With r2SCAN molecular dynamics, we obtain for the recoil ejection of Mo from the surface of O-doped ML MoS2, 8.6 nm⁻² of O on S sites (outward normal recoil of Mo (3 Mo-S, 3 Mo-O surface bonds, depth 1.63 Å below the top atom), cell area 1.40 nm², 0 K) (remark: not checked against measurements) an outward E_kin of MoO after escape (estimate for 16.31 eV recoil) of 1.21 eV and an outward E_kin of MoO after escape (estimate for 19.12 eV recoil) of 3.88 eV.